Calculated properties

Formula & Symmetry & System & Functional & Remark & Result \\
\hline
adsorbed SiH₃ on Ru(0001) bearing 1.3 preadsorbed 1,1,1,5,5,5-hexafluoroacetylacetonate (hfac) groups per nm² & - & 1.59 nm² cell, hfac: hexafluoroacetylacetonate & r2SCAN+rVV10//rev-vdW-DF2 & the same calculation in rev-vdW-DF2 missed its lab check on clean surfaces & formation energy referenced to gas-phase SiH₄ and H₂ -3.00 eV \\
Al₀.₇₅Sc₀.₂₅N:Si,C (rock salt, Si cation fraction 8.33%, C anion fraction 8.33%) & - & σ = 0, single SQS configuration, Al₃₂Sc₁₂Si₄C₄N₄₄ & r2SCAN+rVV10 & this method missed its lab check & energy referenced to the wurtzite polymorph 259.7 meV per formula unit \\
amorphous In-Ga-Zn oxide (In:Ga:Zn = 1:2:1) & - & Ga atom (bonded to 5 O; 3.85 Å from the defect) at interstitial H (charge -1; as H on metal; nearest metals Ga at 1.6 Å, Zn at 2.1 Å, In at 2.8 Å, Zn at 3.0 Å and Zn at 3.2 Å) & r²SCAN & such values missed their lab check; a learned potential made the glass; usually not the lowest form at this charge & NQCC C_Q for Ga-71 -23.2 MHz; electric field gradient asymmetry parameter 0.62 \\
hexagonal BN & P6₃mc, #186 & WZ, (101̄0)[1̄21̄0] shear loading, other σij = 0 & r²SCAN & - & ε⊥ (normal to the slip plane) at shear strain γ = 1.4% 0.0 %; ε⊥ (normal to the slip plane) at shear strain γ = 3.5% 0.1 %; ε⊥ (normal to the slip plane) at shear strain γ = 7% 0.4 %; ε⊥ (normal to the slip plane) at shear strain γ = 10.5% 0.9 %; ε⊥ (normal to the slip plane) at shear strain γ = 14% 1.5 %; ε⊥ (normal to the slip plane) at shear strain γ = 17.5% 2.3 % \\